wurtzite InSb, biaxial ε∥ = -0.5%, (0001) plane; PBEsol; εzz (z normal to the (0001) plane) 0.266 %